a-InGaZnO₄ model prepared by cooling at 3 K/ps, O atom (of a hydroxyl; neighbours Ga at 1.95 Å (which has 5 O), In at 2.14 Å (6 O); H at 0.982 Å; 0.98 Å from the defect) at interstitial H (charge +1; as a hydroxyl; nearest metals Ga at 2.3 Å, Ga at 2.7 Å, In at 2.8 Å, Zn at 2.9 Å and In at 3.0 Å) | r2SCAN with half a core hole (remark: such values missed their lab check; a learned potential made the glass; includes a lasting rearrangement of the glass) | defect-induced shift of the same atom's O K-edge onset: 1.75 eV | O K-edge NEXAFS centroid shift referenced to the same atom without the defect: 1.75 eV
the reaction TiCpCl3* + H* → TiCl3* + CpH* on Si-terminated C54-TiSi2(111) | optB88-vdW//rev-vdW-DF2 (remark: this method puts whole depositions too far uphill) | reaction energy for separately adsorbed reactants and products: 0.28 eV
*SiCl₂I → *SiClI + *Cl on NiSi₂(111) (Si-terminated) | rev-vdW-DF2 (remark: this method missed its lab check) | forward barrier E_a,fwd, referenced to the adsorbed reactant: 0.80 eV
an adlayer of dmap on Ni(111), 1.32 nm² cell, dmap: 1-dimethylamino-2-propoxide | rev-vdW-DF2 | work function at an adsorbate density of 3.0 nm⁻²: 3.23 eV | average net Bader charge on each adsorbate at 3.0 nm^-2: -0.53 e | work function at an adsorbate density of 3.8 nm⁻²: 3.23 eV | average net Bader charge on each adsorbate at 3.8 nm^-2: -0.54 e
wurtzite AlN with Sr on 4.17% of the cation sites and Ti on 4.17% of the cation sites, stress-free, one quasi-random Al44Sr2Ti2N48 cell | r2SCAN+rVV10 | mean Born effective charge of N, ⊥ c: -2.59 e | mean transverse (Born) effective charge Z*_T of N for displacement and polarization along c: -2.75 e
gas-phase dissociation GeCpMe3⁺ → GeMe3 + Cp⁺ | ωB97M-V//ωB97X-D3(BJ) (remark: not checked against measurements) | energy change on dissociation at 0 K: 3.46 eV
zinc-blende aluminum phosphide [F4̄3m, No. 216], point defect Bᵢ | HSE06 | nearest-neighbour B–P distance, charge state +3: 1.96 Å | nearest-neighbour B–P distance, charge state +2: 2.03 Å | nearest-neighbour B–P distance, charge state +1: 1.73 Å | nearest-neighbour B–P distance, charge state 0: 2.04 Å | nearest-neighbour B–P distance, charge state -1: 1.82 Å
reaction Ru(Me-amd)2* → Ru(Me-amd)* + Me-amd* on Al-terminated RuAl(100), Me-amd: N,N'-dimethylacetamidinate | optB88-vdW//rev-vdW-DF2 (remark: the same calculation in rev-vdW-DF2 missed its lab check; the saddle has no imaginary mode on a rigid slab; the saddle is mainly another motion than the bond's breaking) | forward barrier E_a,fwd, referenced to the adsorbed reactant: 1.24 eV
gaseous ScCl3(SMe2), name: trichloro(dimethyl sulfide)scandium | ωB97M-V without VV10//ωB97X-D3(BJ) (remark: not checked against measurements) | isotropic static electronic polarizability: 18.0 Å³
reaction Co(iPr-amd)* + H* → Co* + HiPr-amd* on Co(0001), HiPr-amd: N,N'-diisopropylacetamidine, iPr-amd: N,N'-diisopropylacetamidinate | optB88-vdW//rev-vdW-DF2 (remark: this method puts whole depositions too far uphill) | reaction energy for separately adsorbed reactants and products: 0.50 eV
isolated neutral Ne–Ge atom pair, lowest electronic state found, positive if the Ge end is positive | scalar-relativistic r2SCAN | dipole moment at a separation of 1.6 Å: -2.69 D | dipole moment at a separation of 1.8 Å: -2.02 D | dipole moment at a separation of 2 Å: -1.45 D | dipole moment at a separation of 2.2 Å: -0.99 D | dipole moment at a separation of 2.4 Å: -0.66 D | dipole moment at a separation of 2.6 Å: -0.43 D
ZrO₂ (polar orthorhombic Pca2₁) doped with Y on 6.25% of the cation sublattice and charge-balanced by vacancies on 1.56% of O sites, (001) film at +2% biaxial strain, one quasi-random Zr30Y2O63 cell, uniform polarization reversal with the polar and spacer layers swapping roles | HSE06 on r2SCAN+rVV10 geometries (remark: the band's highest image may be no saddle) | theoretical band gap (at the transition state): 4.94 eV